Computed values

formula; space group; functional; result
CaPtInSn; No. 38; r2SCAN; volume per atom 23 Å³ per atom
La₂Ir₃Al; No. 166; r2SCAN; "d_NN(Ir–Al) 2.61 Å; d_NN(La–Ir) 2.97 Å"
YTi₂In₄; No. 139; r2SCAN; "V_zz at the Y nucleus 6.55 ×10²¹ V/m²; electric field gradient asymmetry η at the yttrium nucleus 0.00; V_zz at the Ti nucleus -2.40 ×10²¹ V/m²; electric field gradient asymmetry η at the titanium nucleus 0.00; magnitude of e²qQ/h at the Ti site 14.3 MHz; position of the highest-frequency peak in the titanium NQR spectrum 3.07 MHz"
SrNi2Ir; R-3m; r2SCAN; "product of resistivity and electron mean free path along the least favourable axis 93.2 ×10⁻¹⁶ Ω m²; current spin polarisation P 41 %"
maricite-type sodium nickel orthophosphate; -; r2SCAN+U shifted to the HSE06 gap; "refractive index in the long-wavelength limit 1.70; ε_inf 2.89; RI at 589 nm 1.72; Δn (long-wavelength limit) 0.013; birefringence value (Δn) at λ = 589 nm 0.015; constringence 54"
Y₃GaSi₃; No. 44; r2SCAN; "rigidity modulus 68.8 GPa; modulus of elasticity 165 GPa; Poisson coefficient 0.20; D_calc 4.75 g cm⁻³; bulk modulus −V(∂P/∂V) 91.5 GPa; elastic anisotropy index Aᵁ 0.26"
KLiCeS₃; No. 11; r2SCAN+rVV10; "band gap pressure coefficient 22.8 meV/GPa; calculated volumetric deformation potential of the energy gap -0.63 eV; calculated dE_g^dir/d ln V -0.62 eV; bulk modulus −V(∂P/∂V) 27.6 GPa"
Cr3Rh4Si; I4/mmm; r2SCAN; E_f -0.4 eV/atom